Calculated properties

Formula; System; Functional; Remark; Quadrupole coupling C_Q of ¹⁷O [MHz]
InGaZnO4 (amorphous); "O atom (bonded to 1 In, 1 Ga and 2 Zn; 3.17 Å from the defect) at an O vacancy (charge +2; the missing O was bonded to 2 In, 1 Ga and 1 Zn; nearest metals Zn at 2.5 Å, In at 2.5 Å, Ga at 2.7 Å, In at 2.8 Å and Zn at 3.1 Å)"; HSE06 on r2SCAN geometries; "such values missed their lab check; a learned potential made the glass"; 3.46
In-Zn-O in the amorphous phase (In:Zn at. ratio 2:1); O atom (bonded to 1 In and 3 Zn at 2.00 to 2.20 Å), pristine, quenched model 2; HSE06 on r2SCAN geometries; "such values missed their lab check; a learned potential made the glass"; -3.02
amorphous 3:1:2 indium-gallium-zinc oxide; "O atom (bonded to 3 In and 1 Zn; 3.91 Å from the defect) at interstitial H (charge -1; as H on metal; nearest metals Zn at 1.8 Å, In at 1.8 Å, Ga at 2.3 Å, Zn at 2.6 Å and In at 3.5 Å)"; HSE06 on r2SCAN geometries; "such values missed their lab check; a learned potential made the glass; usually not the lowest form at this charge"; 2.96
In-Ga-O in the amorphous phase (In:Ga at. ratio 1:1); "O atom (bonded to 4 In; 3.24 Å from the defect) at an O vacancy holding one H (charge -1; as H on metal; the missing O was bonded to 3 In; nearest metals In at 1.6 Å, In at 2.1 Å, Ga at 3.1 Å, In at 3.5 Å and In at 3.6 Å)"; HSE06 on r2SCAN geometries; "such values missed their lab check; a learned potential made the glass; it may ionize in a larger cell; metals trap two of the electrons, and in HSE06 such forms are almost never as stable as charge +1"; 2.38
amorphous 5:1:3 indium-gallium-zinc oxide; "O atom (bonded to 1 Ga and 2 Zn; 3.22 Å from the defect) at an O vacancy (charge +2; the missing O was bonded to 1 Ga and 2 Zn; nearest metals Zn at 2.4 Å, Zn at 2.5 Å, Ga at 2.7 Å, In at 2.9 Å and Ga at 3.4 Å)"; HSE06 on r2SCAN geometries; "such values missed their lab check; a learned potential made the glass"; 5.65
amorphous 1:3:6 indium-gallium-zinc oxide; "O atom (bonded to 1 In and 3 Zn; 3.41 Å from the defect) at interstitial H (charge -1; as H on metal; nearest metals Zn at 1.7 Å, In at 1.8 Å, In at 2.7 Å, Zn at 3.3 Å and In at 3.4 Å)"; HSE06 on r2SCAN geometries; "such values missed their lab check; a learned potential made the glass; usually not the lowest form at this charge"; -2.04
amorphous 2:2:1 indium-gallium-zinc oxide; O atom (bonded to 1 In, 1 Ga and 1 Zn at 1.80 to 2.15 Å), pristine, quenched model 7; r2SCAN with semicore states; "such values missed their lab check; a learned potential made the glass; the sign means little, as η is near 1"; 4.77
amorphous 4:2:3 indium-gallium-zinc oxide; "O atom (bonded to 1 In, 1 Ga and 1 Zn; 2.67 Å from the defect) at interstitial H (charge -1; as H on metal; nearest metals Zn at 1.7 Å, Zn at 1.8 Å, In at 2.4 Å, In at 3.2 Å and Ga at 3.2 Å)"; HSE06 on r2SCAN geometries; "such values missed their lab check; a learned potential made the glass; usually not the lowest form at this charge; includes a lasting rearrangement of the glass"; 5.15